Computed values

crystal  space group  system  method  result
Pb0.891Mg0.109S  Fm-3m, No. 225  statistically disordered mixed crystal  DFT-HSE06  calculated band gap 1.20 eV
Gd2CuO4  Cmce  (111) surface, ending in half a plane of O over 2 Gd  DFT-r2SCAN  shift of the outer O atoms toward the vacuum, relative to the slab midplane -0.20 Å
monoclinic Ba2F8Sn  C2/m, No. 12  (010)-oriented surface, terminated by 2 F over Ba2SnF4, from the bulk band edges  DFT-HSE06  electron affinity (EA) 2.33 eV
trigonal Cl6InNa3  P-31c, No. 163  (0001)-oriented surface, terminated by Na over 3 Cl  r²SCAN+rVV10  E_surf 0.21 J m⁻²